formula; symmetry; functional; r2SCAN Reuss-averaged bulk modulus at 300 K [GPa]; measured
B2O6ScV; #148; r2SCAN, Reuss's bound at 300 K; 177.3; -
cubic perovskite CsF3Mg; -; r2SCAN, Reuss's bound at 300 K; 66.1; -
B2MoO6Y; #148; r2SCAN, Reuss's bound at 300 K; 157.7; -
Al2CdS4; #74; r2SCAN, Reuss's bound at 300 K; 32.1; Al2CdS4 (tetragonal, I-4): bulk modulus = 44.6 GPa
Be6SiO8; I-42m; r2SCAN, Reuss's bound at 300 K; 185.4; -
CaO6Pt3; #71; r2SCAN, Reuss's bound at 300 K; 179.5; -
C2CoSc; #129; r2SCAN, Reuss's bound at 300 K; 206.6; -
Nd2Zn6SnGe2; Amm2; r2SCAN, Reuss's bound at 300 K; 74.4; -